When R3m NiS(11-20) on I-42d MgGeAs2(110) is calculated with r²SCAN+rVV10 with HSE06 band edges (remark: this method failed a lab check: a barrier's change between two metals on one substrate), the n-type SBH is 0.92 eV and the p-type SBH is 0.59 eV.